crystal; case; functional; remark; result
gaseous SeH(NMe2); name: (dimethylamido)hydridoselenium; binary-encounter-Bethe (BEB) theory on Hartree-Fock orbitals with an ωB97M-V threshold; not checked against measurements; Maxwellian-averaged ionization rate coefficient at an electron temperature of 2 eV 5.1e-16 m³/s
gaseous Pt(OH)(Me-amd); name: (N,N'-dimethylacetamidinato)(hydroxo)platinum; binary-encounter-Bethe (BEB) theory on Hartree-Fock orbitals with an ωB97M-V threshold; not checked against measurements; "Maxwellian-averaged ionization rate coefficient at an electron temperature of 2 eV 7.1e-16 m³/s; Maxwellian-averaged ionization rate coefficient at an electron temperature of 3 eV 4.8e-15 m³/s; Maxwellian-averaged ionization rate coefficient at an electron temperature of 5 eV 2.8e-14 m³/s; Maxwellian-averaged ionization rate coefficient at an electron temperature of 10 eV 1.4e-13 m³/s"
gaseous Mo(PMe3)2; name: bis(trimethylphosphine)molybdenum; binary-encounter-Bethe (BEB) theory on G0W0 levels//ωB97X-D3(BJ); "not checked against measurements; G0W0's first level is far from the vertical ionization energy"; "Maxwellian-averaged ionization rate coefficient at an electron temperature of 2 eV 1.5e-14 m³/s; Maxwellian-averaged ionization rate coefficient at an electron temperature of 3 eV 4.4e-14 m³/s; Maxwellian-averaged ionization rate coefficient at an electron temperature of 5 eV 1.3e-13 m³/s; Maxwellian-averaged ionization rate coefficient at an electron temperature of 10 eV 4.2e-13 m³/s"
gaseous allyl; name: allyl radical; binary-encounter-Bethe (BEB) theory on G0W0 levels//ωB97X-D3(BJ); not checked against measurements; "Maxwellian-averaged ionization rate coefficient at an electron temperature of 2 eV 2.9e-16 m³/s; Maxwellian-averaged ionization rate coefficient at an electron temperature of 3 eV 1.9e-15 m³/s; Maxwellian-averaged ionization rate coefficient at an electron temperature of 5 eV 1.1e-14 m³/s; Maxwellian-averaged ionization rate coefficient at an electron temperature of 10 eV 5.7e-14 m³/s"
gaseous Ta(CF3)Cl4; name: tetrachloro(trifluoromethyl)tantalum; binary-encounter-Bethe (BEB) theory on G0W0 levels//ωB97X-D3(BJ); not checked against measurements; "Maxwellian-averaged ionization rate coefficient at an electron temperature of 2 eV 2.5e-16 m³/s; Maxwellian-averaged ionization rate coefficient at an electron temperature of 3 eV 2.7e-15 m³/s; Maxwellian-averaged ionization rate coefficient at an electron temperature of 5 eV 2.2e-14 m³/s; Maxwellian-averaged ionization rate coefficient at an electron temperature of 10 eV 1.3e-13 m³/s"
gaseous NbOCl2; name: dichlorooxoniobium; binary-encounter-Bethe (BEB) theory on G0W0 levels//ωB97X-D3(BJ); not checked against measurements; "Maxwellian-averaged ionization rate coefficient at an electron temperature of 2 eV 2.4e-16 m³/s; Maxwellian-averaged ionization rate coefficient at an electron temperature of 3 eV 2.3e-15 m³/s; Maxwellian-averaged ionization rate coefficient at an electron temperature of 5 eV 1.6e-14 m³/s; Maxwellian-averaged ionization rate coefficient at an electron temperature of 10 eV 8.6e-14 m³/s"
gaseous SnMe2I; name: iododimethyltin; binary-encounter-Bethe (BEB) theory on G0W0 levels//ωB97X-D3(BJ); not checked against measurements; "Maxwellian-averaged ionization rate coefficient at an electron temperature of 2 eV 1e-15 m³/s; Maxwellian-averaged ionization rate coefficient at an electron temperature of 3 eV 6.6e-15 m³/s; Maxwellian-averaged ionization rate coefficient at an electron temperature of 5 eV 3.5e-14 m³/s; Maxwellian-averaged ionization rate coefficient at an electron temperature of 10 eV 1.5e-13 m³/s"
gaseous IrOBr3; name: tribromooxoiridium; binary-encounter-Bethe (BEB) theory on G0W0 levels//ωB97X-D3(BJ); not checked against measurements; "Maxwellian-averaged ionization rate coefficient at an electron temperature of 2 eV 5.9e-16 m³/s; Maxwellian-averaged ionization rate coefficient at an electron temperature of 3 eV 4.8e-15 m³/s; Maxwellian-averaged ionization rate coefficient at an electron temperature of 5 eV 3e-14 m³/s; Maxwellian-averaged ionization rate coefficient at an electron temperature of 10 eV 1.5e-13 m³/s"